Computed values

hydroxylated monoclinic HfO2(001), with 7.6 bridging OH per nm², band of the symmetric C-H stretch of CH3 bonded to Si (3 modes per cell) at the reacting site after the step O-H* + SiMe3(NMe2) → O-SiMe3* + HNMe2, 1.1 nm² cell
functional: rev-vdW-DF2
remark: such values missed their lab check in r2SCAN+rVV10; the product may have lower forms
harmonic wavenumber (intensity-weighted mean): 2930 cm-1